crystal  symmetry  system  functional  energy of the lowest optically active exciton (with Eg from HSE06) [eV]
Cs₂AgBiI₆  P3̄m1  gap: HSE06  the Bethe-Salpeter equation (on r2SCAN's bands, from HSE06's gap)  2.40
PbS₂O₇  P1̄  gap: HSE06  the Bethe-Salpeter equation (on r2SCAN's bands, from HSE06's gap)  5.60
LiAlO₂  P6₃mc  gap: HSE06  the Bethe-Salpeter equation (on r2SCAN's bands, from HSE06's gap)  7.66
Cs₂CdIBr₃  P2₁/m  gap: HSE06  the Bethe-Salpeter equation (on r2SCAN's bands, from HSE06's gap)  3.47
MgGe(BO₃)₂  P3̄1c  gap: HSE06  the Bethe-Salpeter equation (on r2SCAN's bands, from HSE06's gap)  5.37
Ba2LuNbO6  Fm-3m  gap: HSE06  the Bethe-Salpeter equation (on r2SCAN's bands, from HSE06's gap)  4.01
Na₂TaNbO₆  R3  gap: HSE06  the Bethe-Salpeter equation (on r2SCAN's bands, from HSE06's gap)  4.40
ilmenite CdTiO₃  -  gap: HSE06  the Bethe-Salpeter equation (on r2SCAN's bands, from HSE06's gap)  4.18
NaY(CO3)2  R-3c  gap: HSE06  the Bethe-Salpeter equation (on r2SCAN's bands, from HSE06's gap)  5.36
Rb2TiO3  Cmcm  gap: HSE06  the Bethe-Salpeter equation (on r2SCAN's bands, from HSE06's gap)  3.64
y-Y₂Si₂O₇  -  gap: HSE06  the Bethe-Salpeter equation (on r2SCAN's bands, from HSE06's gap)  6.48
ordered Au₃Se₀.₅S₁.₅  P1  gap: HSE06  the Bethe-Salpeter equation (on r2SCAN's bands, from HSE06's gap)  2.52
cubic K₂LiAlF₆  -  gap: HSE06  the Bethe-Salpeter equation (on r2SCAN's bands, from HSE06's gap)  8.88
CaAgBr₃  P3̄m1  gap: HSE06  the Bethe-Salpeter equation (on r2SCAN's bands, from HSE06's gap)  2.27
K2MgF4  I4/mmm  gap: HSE06  the Bethe-Salpeter equation (on r2SCAN's bands, from HSE06's gap)  7.18
(H3O)AlF4  C2/m  gap: HSE06  the Bethe-Salpeter equation (on r2SCAN's bands, from HSE06's gap)  8.12